DFT results

- Ca2ZrTiO6 [C2/m]: rigid-ion Morse (force field) (remark: doubtful: the cell and its end members may not have kept one structure) energy of mixing ΔE$_{mix}$ (reference states: CaTiO$_3$ and CaZrO$_3$, both in space group Imma) 6.992 meV/atom